DFT results

When an inhibitor layer of butanal (bound by butanal + H* → C4H9O*) on β-Si3N4(0001) with 6.0 OH and 6.0 NH per nm² (1.50 nm² cell) is calculated with rev-vdW-DF2//r2SCAN+rVV10 (remark: r2SCAN+rVV10 missed its lab check on layers' densities and losses; the slab has a lower form; this layer may not form), the saturation density of molecules, until sites are exhausted or further molecules bind over 0.5 eV more weakly than the first is 6.0 molecules per nm². When an inhibitor layer of dichlorodimethylsilane (bound by SiMe2Cl2 + H* → SiC2H6Cl* + HCl) on a-SiO2 (4.1 OH/nm²) (surface cell area 1.45 nm²) is calculated with rev-vdW-DF2//r2SCAN+rVV10 (remark: r2SCAN+rVV10 missed its lab check on layers' densities and losses; one patch of a glass that a learned potential made; the slab has a lower form; this layer may not form), the saturation density of molecules, until sites are exhausted or further molecules bind over 0.7 eV more weakly than the first is 2.8 molecules per nm². When an inhibitor layer of 3-hexyne (bound by hexyne + H* → C6H11*) on a-Ta2O5 (4.7 OH/nm²) (surface cell area 1.27 nm²) is calculated with rev-vdW-DF2//r2SCAN+rVV10 (remark: r2SCAN+rVV10 missed its lab check on layers' densities and losses; one patch of a glass that a learned potential made; the slab has a lower form; this layer may not form), the saturation density of molecules, until sites are exhausted or further molecules bind over 0.6 eV more weakly than the first is 3.1 molecules per nm². We ran rev-vdW-DF2//r2SCAN+rVV10 on an inhibitor layer of (dimethylamino)dimethyl(octyl)silane (bound by SiMe2(nOct)(NMe2) → SiC12H28N* + ½ H2) on clean Mo(110) (surface cell area 1.54 nm²) (remark: r2SCAN+rVV10 missed its lab check on layers' densities and losses) and found that its saturation density of molecules, until sites are exhausted or further molecules bind over 1.7 eV more weakly than the first is 2.6 molecules per nm². When an inhibitor layer of butanoic acid (bound by nPrCOOH → C4H7O2* + ½ H2) on clean Ru(0001) (surface cell area 1.57 nm²) is calculated with r2SCAN+rVV10 (remark: this method missed its lab check on layers' densities and losses), the saturation density of molecules, until sites are exhausted or further molecules bind over 1.3 eV more weakly than the first is 6.3 molecules per nm². We ran rev-vdW-DF2//r2SCAN+rVV10 on an inhibitor layer of acetic acid (bound by AcOH + OH* → C2H3O2* + H2O) on disordered RuO2 layer on Ru(0001), with 3.8 OH per nm² (a model of ruthenium's native oxide) (surface cell area 1.57 nm²) (remark: r2SCAN+rVV10 missed its lab check on layers' densities and losses; its electronic state is in doubt; one patch of a glass that a learned potential made; sensitive to the site) and found that its saturation density of molecules, until sites are exhausted or further molecules bind over 1.6 eV more weakly than the first is 3.8 molecules per nm². When an inhibitor layer of butylphosphonic acid (bound by BuPO3H2 + OH* → PC4H10O3* + H2O) on hydroxylated monoclinic ZrO2(-111) with 4.5 bridging OH nm⁻² (surface cell area 1.33 nm²) is calculated with rev-vdW-DF2//r2SCAN+rVV10 (remark: r2SCAN+rVV10 missed its lab check on layers' densities and losses), the saturation density of molecules, until sites are exhausted or further molecules bind over 1.0 eV more weakly than the first is 4.5 molecules per nm². When an inhibitor layer of benzaldehyde (bound by benzaldehyde → C7H5O* + ½ H2) on clean W(110) (surface cell area 1.48 nm²) is calculated with r2SCAN+rVV10 (remark: this method missed its lab check on layers' densities and losses), the saturation density of molecules, until sites are exhausted or further molecules bind over 2.0 eV more weakly than the first is 2.0 molecules per nm². When an inhibitor layer of acetylacetone (enol) (bound by Hacac + OH* → C5H7O2* + H2O) on a-HfO2 (6.7 OH/nm²) (surface cell area 1.19 nm²) is calculated with rev-vdW-DF2//r2SCAN+rVV10 (remark: r2SCAN+rVV10 missed its lab check on layers' densities and losses; one patch of a glass that a learned potential made), the saturation density of molecules, until sites are exhausted or further molecules bind over 1.1 eV more weakly than the first is 3.3 molecules per nm². We ran ωB97M-V//r2SCAN+rVV10 on an inhibitor layer of trimethoxy(propyl)silane (bound by Si(nPr)(OMe)3 + H* → SiC5H13O2* + CH4O) on a-TiO2 (4.1 OH/nm²) (surface cell area 1.46 nm²) (remark: r2SCAN+rVV10 missed its lab check on layers' densities and losses; one patch of a glass that a learned potential made; sensitive to the site) and found that its saturation density of molecules, until sites are exhausted or further molecules bind over 0.8 eV more weakly than the first is 2.0 molecules per nm². We ran HSE06-D3(BJ)//r2SCAN+rVV10 on an inhibitor layer of acetylacetone (enol) (bound by Hacac + OH* → C5H7O2* + H2O) on native oxide of Co metal (wurtzite CoO(0001) model, 5.7 bridging OH groups per nm²) (surface cell area 1.40 nm²) (remark: r2SCAN+rVV10 missed its lab check on layers' densities and losses) and found that its saturation density of molecules, until sites are exhausted or further molecules bind over 0.9 eV more weakly than the first is 2.8 molecules per nm². We ran optB88-vdW//r2SCAN+rVV10 on an inhibitor layer of 1-hexyne (bound by BuCCH → C6H9* + ½ H2) on clean Cu(111) (surface cell area 1.48 nm²) (remark: r2SCAN+rVV10 missed its lab check on layers' densities and losses) and found that its saturation density of molecules, until sites are exhausted or further molecules bind over 0.8 eV more weakly than the first is 6.1 molecules per nm². When an inhibitor layer of acetylacetone (enol) (bound by Hacac + OH* → C5H7O2* + H2O) on a-Al2O3 (7.2 OH/nm²) (surface cell area 1.11 nm²) is calculated with ωB97M-V//r2SCAN+rVV10 (remark: r2SCAN+rVV10 missed its lab check on layers' densities and losses; one patch of a glass that a learned potential made; the slab has a lower form), the saturation density of molecules, until sites are exhausted or further molecules bind over 0.8 eV more weakly than the first is 3.6 molecules per nm². When an inhibitor layer of acetic acid (bound by AcOH + H* → C2H3O2* + H2) on 2×1-reconstructed Si(100) with both atoms of each dimer terminated by one H apiece (surface cell area 1.18 nm²) is calculated with HSE06-D3(BJ)//r2SCAN+rVV10 (remark: r2SCAN+rVV10 missed its lab check on layers' densities and losses; this layer may not form), the saturation density of molecules, until sites are exhausted or further molecules bind over 0.5 eV more weakly than the first is 6.8 molecules per nm². We ran RPBE//r2SCAN+rVV10 on an inhibitor layer of aniline (bound by aniline → C6H6N* + ½ H2) on bare NiAl(110) surface (surface cell area 0.92 nm²) (remark: r2SCAN+rVV10 missed its lab check on layers' densities and losses) and found that its saturation density of molecules, until sites are exhausted or further molecules bind over 0.5 eV more weakly than the first is 4.3 molecules per nm². We ran RPBE//r2SCAN+rVV10 on an inhibitor layer of ethanethiol (bound by EtSH → C2H5S* + ½ H2) on bare TiN(100) surface (surface cell area 1.78 nm²) (remark: r2SCAN+rVV10 missed its lab check on layers' densities and losses) and found that its saturation density of molecules, until sites are exhausted or further molecules bind over 0.6 eV more weakly than the first is 4.5 molecules per nm². When an inhibitor layer of trimethoxy(propyl)silane (bound by Si(nPr)(OMe)3 → SiC5H13O2* + CH3O*) on amorphous MoO3 with 4.1 OH per nm² (a model of molybdenum's native oxide) (1.46 nm² cell) is calculated with optB88-vdW//r2SCAN+rVV10 (remark: r2SCAN+rVV10 missed its lab check on layers' densities and losses; not fully relaxed; one patch of a glass that a learned potential made; the reference surface relaxed to a lower form), the saturation density of molecules, until sites are exhausted or further molecules bind over 0.5 eV more weakly than the first is 1.4 molecules per nm². When an inhibitor layer of pyridine (bound by pyridine → C5H4N* + H*) on bare (001) face of TiSi2 in the C54 structure (Strukturbericht notation) (surface cell area 1.57 nm²) is calculated with rev-vdW-DF2//r2SCAN+rVV10 (remark: r2SCAN+rVV10 missed its lab check on layers' densities and losses; the slab has a lower form), the saturation density of molecules, until sites are exhausted or further molecules bind over 1.0 eV more weakly than the first is 3.8 molecules per nm².